Q: What does PBEsol give for Cd3SeTe2 in Imm2?
A: The calculated band gap is 0.47 eV.

Q: What does PBE give for PbTiO3 in Amm2 (-2% biaxial strain in the (001) plane)?
A: The calculated band gap is 2.18 eV.